Calculated properties

formula; symmetry; system; theory; remark; result
a-InGaZnO (In:Ga:Zn = 2:1:3); -; "O atom (neighbours Ga at 1.87 Å (which has 5 O), Zn at 1.95 Å (4 O), In at 2.03 Å (5 O); 2.87 Å from the defect) at interstitial H (charge -1; as H on metal; nearest metals Zn at 1.5 Å, Zn at 1.8 Å, Zn at 1.9 Å, Zn at 2.9 Å and Zn at 3.4 Å)"; r2SCAN ΔSCF; "not checked against measurements; a learned potential made the glass; usually not the lowest form at this charge; includes a lasting rearrangement of the glass; without the cell's charged background, about 0.2 eV higher per unit of positive charge"; O 1s binding energy relative to the average for oxygen in the defect-free film -0.45 eV
a-InGaZnO (In:Ga:Zn = 3:2:1); -; "O atom (neighbours Ga at 1.83 Å (which has 4 O), Zn at 2.00 Å (5 O), In at 2.38 Å (6 O), In at 2.38 Å (5 O); 2.33 Å from the defect) at an O vacancy (charge +2; the missing O was bonded to 1 In, 1 Ga and 2 Zn; nearest metals Ga at 2.3 Å, Zn at 2.3 Å, Zn at 2.5 Å, In at 2.6 Å and Zn at 3.1 Å)"; LAK ΔSCF on r2SCAN geometries; "not checked against measurements; a learned potential made the glass; without the cell's charged background, about 0.2 eV higher per unit of positive charge"; O 1s binding energy relative to the average for oxygen in the defect-free film 0.46 eV
clean GaAs(110) slab; -; O atom (bonded to H and C) of intact adsorbed hexafluoroacetylacetone (enol), adsorbate coverage of 0.74 per nm²; PBEsol ΔSCF on r2SCAN+rVV10 geometries; not checked against measurements; core-electron binding-energy shift of O 1s relative to O bonded to H and C in Hhfac vapour -3.10 eV
amorphous-Al2O3/bixbyite-In2O3(001) stack; -; "O atom (bonded to 2 Al at 1.70 to 1.72 Å with an angle of 132°; 2.9 Å from the defect's centre; 4.7 Å into the amorphous Al2O3 from the interface) at an O vacancy (charge +2; 1.9 Å into the amorphous Al2O3 from the interface) in a stack"; r2SCAN ΔSCF on HSE06 geometries; "atoms' shifts narrowly missed their lab check; one small model of the interface; includes a wider rearrangement of the stack; includes this model's interface dipole"; core-level O 1s binding-energy shift (relative to the mean line inside the bixbyite In2O3 without the defect) -0.03 eV
amorphous HfO2 sandwiched between TiN(001) electrodes; -; "O atom (bonded to 3 Hf at 1.97 to 2.28 Å; 2.5 Å from the defect's centre; 4.2 Å into the amorphous HfO2 from the electrode's outer plane) at an O vacancy (2.2 Å into the amorphous HfO2 from the electrode's outer plane) in a stack"; PBEsol ΔSCF on r2SCAN geometries; "atoms' shifts narrowly missed their lab check; one small model of the interface; the stack has a lower, rebuilt form; includes a wider rearrangement of the stack; atoms move off their sites; the shift's zero is unsure by a few tenths of an eV"; "O 1s XPS chemical shift from the mean binding energy 3–5.5 Å from the metal electrode in defect-free amorphous HfO2 0.44 eV; initial-state contribution to the O 1s core-level shift relative to the average line 3 to 5.5 Å from the metal in defect-free amorphous HfO2 0.35 eV; final-state binding-energy shift ΔE_final of O 1s w.r.t. the site average in pristine a-HfO2 at a distance of 3 to 5.5 Å from the metal 0.09 eV"
bare bixbyite In2O3(111); -; O atom (bonded to H and C) of intact adsorbed HCOOH, coverage 0.56 per nm²; HSE06 ΔSCF on r2SCAN+rVV10 geometries; "not checked against measurements; at best metastable, as a reacted form is lower; a bond of the surface opens"; change in oxygen 1s binding energy from that of oxygen bonded to hydrogen and carbon in HCOOH vapor -3.62 eV
HfO2 on SiO2/Si(001); -; "O atom (bonded to 2 Si at 1.61 to 1.65 Å with an angle of 135°; 2.6 Å from the defect's centre; 0.6 Å into the Si from the Si/SiO2 interface at the channel's upper face) at interstitial O (charge 0; 1.4 Å into the amorphous SiO2 from the Si/SiO2 interface at the channel's upper face) in a stack"; HSE06 ΔSCF; "atoms' shifts narrowly missed their lab check; one small model of the interface; atoms move off their sites"; O 1s CLS vs. the same atom with the defect absent -0.69 eV
bare hexagonal La2O3(0001) surface; -; "surface O atom (bonded to O and 3 La; 1.4 Å below the adsorbate-free surface's top heavy atom) beside reacted SF6 (split into F4S (on La) and 2 × F (on La)), adsorbate coverage of 0.83 per nm²"; PBEsol ΔSCF on r2SCAN+rVV10 geometries; "its lab check passed, but had no case like this; the substrate's O line converged slowly; other products may be lower; a little less sure, as it converged slowly"; XPS chemical shift of O 1s from the substrate component 2.95 eV
a-InGaZnO (In:Ga:Zn = 1:4:1); -; "O atom (neighbours Ga at 1.85 Å (which has 4 O), Zn at 1.98 Å (4 O), In at 2.11 Å (6 O); 2.54 Å from the defect) at an O vacancy holding one H (charge +1; as H on metal; the missing O was bonded to 2 Ga and 1 Zn; nearest metals Ga at 1.9 Å, Ga at 1.9 Å, Zn at 2.3 Å, Zn at 3.6 Å and Zn at 3.7 Å)"; r2SCAN ΔSCF; "not checked against measurements; a learned potential made the glass; without the cell's charged background, about 0.2 eV higher per unit of positive charge"; O 1s binding energy relative to the average for oxygen in the defect-free film -0.31 eV
SiO2(101) (α-cristobalite, single SiOH: 4.9 nm⁻²); -; "O atom (in C5H12CuNO; bonded to C and Cu; accepting an H bond from O) of the adsorbed product of the step O-H* + Cu(dmap)2 → O-Cu(dmap)* + Hdmap (dmap = 1-dimethylamino-2-propoxo), adsorbate coverage of 0.61 per nm²"; HSE06 ΔSCF on r2SCAN+rVV10 geometries; "not checked against measurements; the product may have lower forms"; O 1s XPS peak shift in binding energy, referenced to O with 2 bonded H neighbours in H2O vapour -2.88 eV
amorphous Ga-Zn mixed oxide with a molar Ga-to-Zn ratio of 5:1; -; "O atom (neighbours Ga at 1.91 Å (which has 4 O), Zn at 2.03 Å (4 O), Ga at 2.13 Å (5 O), Ga at 2.21 Å (5 O); 3.1 Å from the defect) at an O vacancy (charge +2; the missing O was bonded to 2 Ga and 1 Zn; nearest metals Zn at 2.2 Å, Ga at 2.4 Å, Ga at 2.9 Å, Zn at 3.3 Å and Ga at 3.3 Å)"; LAK ΔSCF on r2SCAN geometries; "not checked against measurements; a learned potential made the glass; includes a lasting rearrangement of the glass; without the cell's charged background, about 0.2 eV higher per unit of positive charge"; O 1s binding energy relative to the average for oxygen in the defect-free film -0.10 eV
bare Ir(111); -; "O atom (bonded to C; O-C 1.18 Å; one of 4 alike) of intact adsorbed dicobalt hexacarbonyl tert-butylacetylene, coverage 0.63 per nm²"; r2SCAN ΔSCF on r2SCAN+rVV10 geometries; "not checked against measurements; partly dissociated, with a bond stretched by over 18%; at best metastable, as a reacted form is lower"; "ΔEB(O 1s) + Φ(adsorbate-free surface), relative to gaseous Co2(CO)6(HC≡CtBu), O bonded to C -3.02 eV; initial-state part of the O 1s shift (relative to O bonded to C in gaseous CCTBA, after adding the adsorbate-free surface's work function) -0.45 eV; final-state (screening) part of the O 1s shift (relative to O bonded to C in gaseous CCTBA, after adding the adsorbate-free surface's work function) -2.57 eV"
HfO2/SiO2/strained-Si0.5Ge0.5(001) stack (Si in-plane lattice parameter); -; "O atom (bonded to 2 Si at 1.60 Å with an angle of 158°; 4.2 Å from the defect's centre; 3.0 Å into the amorphous SiO2 from the SiO2/HfO2 interface nearest the channel's upper face) at a Si dangling bond (backed by two Si and one Ge) with added F (charge 0; 0.2 Å into the amorphous SiO2 from the Si0.5Ge0.5/SiO2 interface at the channel's upper face) in a stack"; HSE06 ΔSCF; "atoms' shifts narrowly missed their lab check; one small model of the interface; the alloy is an ordered stand-in"; ΔEB(O 1s) relative to the average inside the defect-free amorphous SiO2 on the upper channel surface -0.12 eV
amorphous Ga-Zn oxide (Ga:Zn = 1:1); -; "O atom (of a hydroxyl; neighbours Ga at 1.86 Å (which has 4 O), Zn at 2.16 Å (4 O), Zn at 2.20 Å (4 O); H at 1.046 Å; 1.05 Å from the defect) at interstitial H (charge -1; as a hydroxyl; nearest metals Ga at 2.3 Å, Zn at 2.4 Å, Zn at 2.6 Å, Zn at 2.7 Å and Zn at 2.9 Å)"; r2SCAN ΔSCF; "a learned potential made the glass; metals trap two of the electrons; without the cell's charged background, about 0.2 eV higher per unit of positive charge"; O 1s binding energy relative to the average for oxygen in the defect-free film 1.06 eV
C-type (bixbyite) Y2O3(111) without adsorbates; -; O atom (bonded to Mo, and to Y of the surface) of intact adsorbed MoO2Cl2, adsorbate coverage of 0.52 per nm²; HSE06 ΔSCF on r2SCAN+rVV10 geometries; "not checked against measurements; partly dissociated, with a bond stretched by over 18%; at best metastable, as a reacted form is lower; less sure, as electrons probably drifted into a level that the hole pulls down"; EB(O 1s) − EB(O 1s, O bonded to Mo in MoO2Cl2 gas) -2.47 eV
SiO2 on Si0.75Ge0.25(001) strained to Si; -; "O atom (bonded to 3 Si at 1.76 to 1.88 Å; 2.6 Å from the defect's centre; 1.6 Å into the Si0.75Ge0.25 from the interface) at interstitial H (charge +1; 0.4 Å into the amorphous SiO2 from the interface) in a stack"; PBEsol ΔSCF on HSE06 geometries; "atoms' shifts narrowly missed their lab check; one small model of the interface; the alloy is an ordered stand-in; includes a wider rearrangement of the stack; a final state kept from drawing electrons into an empty level; includes this model's interface dipole"; "O 1s chemical shift from the average binding energy in the bulk-like region of the amorphous SiO2 in the absence of the defect 0.34 eV; initial-state term of the O 1s XPS chemical shift, measured from the mean peak position within the amorphous SiO2 layer of the model without the defect 2.20 eV; core-hole screening part of the oxygen 1s XPS peak shift from the mean position inside the defect-free amorphous SiO2 layer -1.86 eV"
amorphous In-Ga-Zn oxide (In:Ga:Zn = 1:2:1); -; "O atom (neighbours In at 2.14 Å (which has 5 O), In at 2.17 Å (6 O), Zn at 2.18 Å (5 O), In at 2.19 Å (6 O); 2.9 Å from the defect) at an O vacancy holding one H (charge +1; as H on metal; the missing O was bonded to 1 In and 2 Ga; nearest metals Ga at 1.7 Å, In at 2.7 Å, Ga at 2.9 Å, Ga at 3.0 Å and Zn at 3.1 Å)"; HSE06 ΔSCF on r2SCAN geometries; "not checked against measurements; a learned potential made the glass; without the cell's charged background, about 0.2 eV higher per unit of positive charge"; O 1s binding energy relative to the average for oxygen in the defect-free film -0.92 eV
beta-gallia; -; (Zr_Ga–Be_Ga) defect complex, charge 0, on the Ga site with 4 O at 1.84 to 1.87 Å and the Ga site with 6 O at 1.94 to 2.08 Å, atom: O with 1 Be at 1.74 Å, 1 Ga at 1.97 Å and 1 Zr at 1.97 Å, 1.7 Å from the defect; r2SCAN ΔSCF; such values missed their lab check; "O 1s core-level shift relative to the same site in the perfect crystal -0.29 eV; O 1s core-level shift with respect to the site-averaged pristine bulk value -0.51 eV; initial-state O 1s binding-energy shift with respect to the corresponding site in the pristine crystal -0.23 eV; ΔEB(O 1s) due to final-state effects (vs. the same site in the pristine host) -0.06 eV"
amorphous HfO2 sandwiched between Ti3AlC(001) electrodes; -; "O atom (bonded to 4 Hf at 2.03 to 2.81 Å; 3.4 Å from the defect's centre; 4.5 Å into the amorphous HfO2 from the electrode's outer plane) at N on O's site (1.6 Å into the amorphous HfO2 from the electrode's outer plane) in a stack"; r2SCAN ΔSCF; "atoms' shifts narrowly missed their lab check; one small model of the interface; the stack's own moments are left out"; O 1s CLS vs. the same atom with the defect absent -0.12 eV
ordered Hf0.5Zr0.5O2; Pc; (V_O–Sr_Hf) defect complex, polar orthorhombic phase, Hf and Zr in alternate (001) planes, charge -2, on the O site with 2 Hf at 2.04 to 2.13 Å and 1 Zr at 2.17 Å, atom: O with 2 Zr at 2.08 to 2.22 Å, 1 Hf at 2.12 Å and 1 Sr at 2.52 Å, 2.5 Å from the defect; r2SCAN ΔSCF; such values missed their lab check; "O 1s core-level shift relative to the same site in the perfect crystal -0.79 eV; O 1s core-level shift with respect to the site-averaged pristine bulk value -0.56 eV; initial-state O 1s binding-energy shift with respect to the corresponding site in the pristine crystal -0.76 eV; ΔEB(O 1s) due to final-state effects (vs. the same site in the pristine host) -0.03 eV"
Hf0.5Zr0.5O2 (orthorhombic, (100) orientation) on SiO2 (amorphous); -; "O atom (bonded to 1 H at 1.01 Å, 1 Si at 1.71 Å and 1 Zr at 2.25 Å; bonded to the added H; 0.4 Å into the amorphous SiO2 from the interface) at an O vacancy with added 2 H (charge +4; 0.4 Å into the amorphous SiO2 from the interface) in a stack"; HSE06 ΔSCF; "atoms' shifts narrowly missed their lab check; one small model of the interface; the alloy is an ordered stand-in; the passivant doesn't stay bonded at the defect"; O 1s CLS vs. the same atom with the defect absent 3.26 eV
clean Si0.5Ge0.5(100)-p(2×2) with buckled dimers; -; "O atom (bonded to 2 Si of the surface; one of 3 alike) of reacted O3 (split into 3 × O (on Si)), adsorbate coverage of 0.82 per nm²"; HSE06 ΔSCF on r2SCAN+rVV10 geometries; "not checked against measurements; one random arrangement of the alloy; other products may be lower"; O 1s binding energy shift relative to O bonded to O in gas-phase O3 -5.82 eV
β-Si3N4(0001) with 6.0 NH2 and 6.0 NH per nm²; -; "O atom (in a molecule with no bond to the surface; bonded to C and Si; one of 3 alike) of intact adsorbed Si(nPr)(OMe)3, coverage 0.67 per nm²"; HSE06 ΔSCF on r2SCAN+rVV10 geometries; not checked against measurements; core-level O 1s binding-energy shift (relative to O bonded to C and Si in gaseous Si(nPr)(OMe)3) -0.39 eV
SiO2 on polar GaN surfaces; -; "O atom (bonded to 3 Si at 1.76 to 1.79 Å; 2.4 Å from the defect's centre; 1.3 Å into the amorphous SiO2 from the interface at the N face (000-1) of GaN) at an O vacancy (charge +2; 2.7 Å into the amorphous SiO2 from the interface at the N face (000-1) of GaN) in a stack"; r2SCAN ΔSCF on HSE06 geometries; "atoms' shifts narrowly missed their lab check; one small model of the interface"; O 1s chemical shift from the average binding energy in the bulk-like region of the amorphous SiO2 in the absence of the defect 2.51 eV